{"compound": "BaZrO3 (perovskite, 8 f.u. cell, 1 Sc in place of Zr, 1 F in place of O)", "system": "configuration: lowest-energy found, stress: none, space group: Pm, axes: pseudocubic (a ≤ b ≤ c)", "method": "PBEsol on r²SCAN+rVV10 geometries", "remark": "not checked against measurements; its symmetry isn't settled", "mean Born effective charge of Sc along a [e]": 4.85, "mean Born effective charge of Sc along b [e]": 4.85, "mean Born effective charge of Sc along c [e]": 3.75, "mean Born effective charge of O along a [e]": -2.93, "mean Born effective charge of O along b [e]": -2.94, "mean Born effective charge of O along c [e]": -2.81}